{"compound": "Ba3V2O8", "space_group": "R-3m", "system": "Rh_V, 1 in 4", "method": "PBEsol", "energy of substitution [eV]": 8.7}
{"compound": "BaMgF4", "space_group": "Cmcm", "system": "Au_Mg, 1 in 4", "method": "r2SCAN", "energy of substitution [eV]": 9.2}
{"compound": "La2YNi2B2N3", "space_group": "I4/mmm", "system": "C substituting for N (next to 1 B), 1 in 15", "method": "HSE06", "energy of substitution [eV]": 2.1}
{"compound": "Mg3Sc2Ru", "space_group": "P4/mmm", "system": "Cd_Mg (next to 12 Mg), 1 in 27", "method": "SOGGA", "remark": "doubtful: it includes the strain energy of another functional's geometry", "energy of substitution [eV]": -0.3}
{"compound": "CdIn2S2Se2", "space_group": "C2", "system": "Cl_S, 1 in 10", "method": "r2SCAN", "energy of substitution [eV]": 0.6}
{"compound": "β-Y2Si2O7", "space_group": "C2/m", "system": "Re_Si, 1 in 6", "method": "HSE06", "energy of substitution [eV]": 7.2}
{"compound": "Sr2AgSn5", "space_group": "I4mm", "system": "Ga_Sn (8-fold site), 1 in 20", "method": "r²SCAN+SOC", "remark": "doubtful: it includes the strain energy of another functional's geometry", "energy of substitution [eV]": 0.1}
{"compound": "Ga6N3As2Sb", "space_group": "Cm", "system": "Sn_Ga (site 4 of 6), 1 in 18", "method": "MACE-MPA-0 (machine-learned potential)", "energy of substitution [eV]": 0.5}
{"compound": "hexagonal GaTe", "space_group": "P63/mmc", "system": "Nb_Ga, 1 in 16", "method": "r²SCAN+D3(BJ)", "remark": "doubtful: a missing or small moment may come from starting with too little spin, or none", "energy of substitution [eV]": 2.7}
{"compound": "WPO5", "space_group": "C2/c", "system": "S_P, 1 in 4", "method": "r2SCAN", "energy of substitution [eV]": 5.3}
{"compound": "Hf2PtGa2", "space_group": "C2/m", "system": "Y_Hf (10-fold site), 1 in 12", "method": "HSE06", "energy of substitution [eV]": -0.2}
{"compound": "Ta2Ru", "space_group": "P-3m1", "system": "Ti_Ta (next to 5 Ru and 3 Ta), 1 in 24", "method": "MACE-MPA-0 (machine-learned potential)", "energy of substitution [eV]": -0.5}